Computed values

When a recoiling Al atom in AlSb in F-43m (bonded to 4 Sb, 144-atom cell at 0 K, kicked along [-1 1 0.2], 43° from pointing at a bonded neighbour, on a line that passes 0.6 Å from the Al atom 4.3 Å ahead, one trajectory after a recoil of 9.95 eV) is calculated with r2SCAN meta-GGA (remark: not checked against measurements), the E<sub>stored</sub> (relaxed defect configuration) is 4.64 eV.
When a lattice As atom given an initial recoil energy in AlAs in No. 216 (PKA bonded to 4 Al, 144-atom supercell, T = 0 K, recoil about 3° off [110] and 33° from the direction to a bonded neighbor, impact parameter 0.2 Å with the As atom 4.0 Å ahead) is calculated with r2SCAN molecular dynamics (remark: not checked against measurements), the stored defect energy after relaxation (32.6 eV PKA) is 5.79 eV and the stored defect energy after relaxation (35.7 eV PKA) is 5.79 eV.
When a lattice N atom given an initial recoil energy in GaN in No. 186 (wurtzite phase, primary knock-on atom with 4 Ga nearest neighbors, 192-atom simulation cell, T = 0 K, initial velocity ~3° from antiparallel to the vector to one of them, 68° from the vector to a nearest neighbor and 107° from the c-axis, aimed 1.4 Å wide of the N atom 4.3 Å ahead, one 17.2 eV recoil event) is calculated with HSE06 on r2SCAN geometries (remark: not checked against measurements), the E<sub>stored</sub> (relaxed defect configuration) is 8.01 eV.
We ran PBEsol on r2SCAN geometries on a recoiling Ga atom in GaP in F-43m (bonded to 4 P, 144-atom cell at 0 K, kicked about 3° off [100], 53° from pointing at a bonded neighbour, on a line that passes 1.8 Å from the P atom 4.2 Å ahead, one trajectory after a recoil of 18.8 eV) (remark: not checked against measurements) and found that its E<sub>stored</sub> (relaxed defect configuration) is 6.03 eV.
When a recoiling Al atom in AlN in P63mc (wurtzite structure, bonded to 4 N, 192-atom cell at 0 K, kicked about 3° off [0001], 3° from pointing at a bonded neighbour, on a line that passes 0.1 Å from the N atom 1.9 Å ahead, one trajectory after a recoil of 106 eV) is calculated with RPBE on r2SCAN geometries (remark: not checked against measurements), the E<sub>stored</sub> (relaxed defect configuration) is 17.96 eV.